At the r2SCAN+rVV10 level, a-In0.49Sn0.39Si0.12O1.75 (remark: a learned potential made the glass) shows a specific heat capacity in the harmonic approximation at 500 K of 0.454 J/(g K) and a specific heat capacity in the harmonic approximation at 600 K of 0.470 J/(g K). According to r2SCAN+rVV10, amorphous silicon calcium aluminum oxynitride (Si0.7Ca0.24Al0.06O0.413N0.878) (remark: a learned potential made the glass) has a specific heat capacity in the harmonic approximation at 100 K of 0.220 J/(g K), a specific heat capacity in the harmonic approximation at 150 K of 0.370 J/(g K), a specific heat capacity in the harmonic approximation at 200 K of 0.500 J/(g K), a specific heat capacity in the harmonic approximation at 250 K of 0.610 J/(g K), a specific heat capacity in the harmonic approximation at 300 K of 0.700 J/(g K) and a specific heat capacity in the harmonic approximation at 400 K of 0.834 J/(g K).